[r²SCAN+rVV10] Bi3GeS6 [Cmc21]: theoretical density = 5.91 g/cm^3, energy above the lowest-energy combination of other phases = 98 meV atom⁻¹, cohesive energy = 3.33 eV atom⁻¹, electronic DOS g(EF) = 0.41 per eV per atom